First-principles data

With DFT-r2SCAN, we obtain for the (010) surface of HfTi2C [Cmmm] a work function of 3.2 eV.

Calculations on a (013)-oriented surface of SmMg2Ga4 [Immm, #71] with DFT-r2SCAN yield a work function of 3.8 eV.

With r²SCAN+rVV10, we obtain for the (021) surface of Th3Au [Cmcm] a work function of 3.3 eV.

With DFT-r2SCAN, we obtain for a (01-12)-oriented surface of Ag3Au2Sn [R32, #155] a work function of 4.6 eV.